We ran PBE0-D3(BJ)//ωB97X-D3(BJ) on gas-phase protolytic ligand exchange between ScBr3 and CH3CH(CH3)OH forming Sc(CH3CH(CH3)O)Br2 and HBr (remark: the same calculation in ωB97M-V missed its lab check on transition metals' reaction enthalpies) and found that its enthalpy of reaction at 298 K is 8.5 kJ mol⁻¹.
When an I atom (bonded to 2 Ni of the surface) of reacted HfI4 (split into HfI2 (on Ni and Si), I (on Ni) and I (on Si)) on bare NiSi(010), in the setting Pnma, whose b is the shortest axis (coverage 0.89 per nm²) is calculated with r2SCAN+rVV10 (remark: the thin slab distorts; the surface is metastable, as it has a lower form; other products may be lower), the shortest I–Ni bond length to the surface is 2.58 Å, the largest I(adsorbate)–Ni(surface) bond distance is 2.64 Å and the z coordinate relative to the highest non-hydrogen atom of the slab without adsorbate is 2.3 Å.
We ran HSE06 on an Al–Hf defect pair (Al_{Si}–Hf_{Si}) in alpha-quartz SiO2 (charge 0, spin 1/2, about C1 symmetry, nucleus: O with 1 Al at 1.79 Å and 1 Hf at 2.01 Å, with the most spin) (remark: HSE06, which gave the structure, may spread the hole too far) and found that its ¹⁷O A-tensor eigenvalue of smallest magnitude is 55.5 MHz, its oxygen-17 hyperfine interaction tensor eigenvalue with the middle absolute value is 56.6 MHz, its largest-magnitude principal value of the ¹⁷O hyperfine tensor is -248 MHz and its A_iso^core(¹⁷O) is 85.7 MHz.
When an O atom (bonded to 1 In, 1 Ga and 2 Zn; to 1 In, 1 Ga and 1 Zn without the defect; 2.81 Å from the defect) at an O vacancy holding one H (charge -1; as H on metal; the missing O was bonded to 2 In, 1 Ga and 1 Zn; nearest metals In at 1.8 Å, In at 2.2 Å, Ga at 2.4 Å, Zn at 2.8 Å and Zn at 3.4 Å) in In-Ga-Zn oxide (amorphous, 2:1:3 metal atomic ratio) is calculated with HSE06 on r2SCAN geometries (remark: such values missed their lab check; a learned potential made the glass; it may ionize in a larger cell; metals trap two of the electrons, and in HSE06 such forms are almost never as stable as charge +1; includes a lasting rearrangement of the glass), the oxygen-17 quadrupolar coupling C_Q is 4.17 MHz.
We ran RPBE + defect scattering theory on interstitial O next to a vacancy of Al in Al2Ca (Fd-3m) (remark: not checked against measurements) and found that its dρ_0/dc (c → 0) is 23.8 μΩ cm per at.%.
When an Ag–vacancy defect pair (Ag_{Zn}–V_{O}) in wurtzite ZnO (P63mc, No. 186) (q = +2, S = 1/2, approximate Cs symmetry) is calculated with r2SCAN on HSE06 geometries, the net unpaired spin on all silver atoms combined is 0.34 electrons, the net unpaired spin on all oxygen atoms combined is 0.60 electrons and the net unpaired spin on all zinc atoms combined is 0.05 electrons.
We ran rev-vdW-DF2 on SiH3Cl/RhSi(011) (MnP-type, b < a < c setting, Si-terminated) with 8.8 Cl/nm² preadsorbed (cell cross-section 1.58 nm^2) (remark: this method missed its lab check on clean surfaces) and found that its chemisorption or physisorption energy (negative if bound) is -0.27 eV.
When the aqueous cleavage of the Si-O bond of Si(OSiH3)(CH3)2-OSiH3 (a cluster model of a low-k organosilicate) by HF2⁻ with NH4⁺ (3 further explicit waters, etchant at 1 mol/L, its parts already together, associative path) is calculated with ωB97M-V/SMD//B3LYP-D4 (remark: this method missed its lab check), the ΔEel(separated reactants → reactant complex) is -33.5 kJ mol⁻¹, the electronic energy of TS1 (Si–F bond formation and H transfer) relative to the separated reactants is 12.9 kJ mol⁻¹, the relative electronic energy of the adduct intermediate (separated reactants set to zero) is -3.4 kJ mol⁻¹, the electronic energy of TS2 (Si–O bond cleavage and 2 H transfers) relative to separated reactants is 19.0 kJ mol⁻¹ and the electronic energy of the product complex relative to the isolated reactants is -36.1 kJ mol⁻¹.